Q: What does RPBE//rev-vdW-DF2 give for the step Rh(CH2CHCH2)3* + O* → Rh(CH2CHCH2)2(CH2CHCH)* + OH* on Rh(111) with a preadsorbed O coverage of 10.2 nm⁻² (periodic surface cell of 1.57 square nanometres) (remark: the clean surface's cell may differ in width; it binds differently on the clean surface)?
A: The difference in gas-referenced transition-state energy between the covered and clean surfaces (covered − clean) is 2.15 eV.

Task: estimate the PBEsol on r2SCAN geometries result for the coherent twin boundary on (111) in Ru (Fm-3m) (under 2% compressive biaxial strain in the plane) (remark: not checked against measurements).
Answer: fault energy per unit area -165 mJ/m²

Q: What does LDA on r2SCAN+rVV10 geometries give for an unsupported 8-cation-layer (101) slab cleaved from ferroelectric o-ZrO2 (Pca21) (polar axis along c, under -3% biaxial strain, clean surfaces labeled by the as-cut polarization) (remark: not checked against measurements)?
A: The total energy of the uncleaved crystal at matching strain relative to that of undeformed monoclinic bulk (space group P21/c) is 69.0 meV per cation.

Q: What does r2SCAN+rVV10 give for the band of the scissor of NH2 bonded to Si (5 modes per cell) at the reacting site before the step Mo(CO)6 → Mo(CO)5* + CO on β-Si3N4(0001) covered with NH2 (6.0 nm⁻²) and NH (6.0 nm⁻²) (slab model with a cell area of 1.5 nm²) (remark: such values missed their lab check in r2SCAN+rVV10)?
A: The ν̃_harm of the band's lowest-wavenumber component is 1522 cm^-1, the highest harmonic frequency in the band is 1534 cm^-1, the harmonic infrared absorption frequency for surface-normal polarisation is 1534 cm^-1 and the harmonic IR band position for light polarized parallel to the surface is 1524 cm^-1.